r²SCAN gives Ti₂BN (No. 63) a resistivity ρa at room temperature of 31 uOhm cm, a b-axis resistivity at room temperature of 32 uOhm cm and a c-axis resistivity at room temperature of 23 uOhm cm.
r²SCAN gives YScPt₂Ga₂ (No. 164) a resistivity ρa at room temperature of 31 uOhm cm and a c-axis resistivity at room temperature of 28 uOhm cm.
PBEsol+SOC predicts that YIr₃B₂ (No. 191) has a resistivity ρa at room temperature of 97 uOhm cm and a c-axis resistivity at room temperature of 26 uOhm cm.
GGA-PBEsol gives Fe₈Al (No. 139) a resistivity ρa at room temperature of 21 uOhm cm and a c-axis resistivity at room temperature of 18 uOhm cm.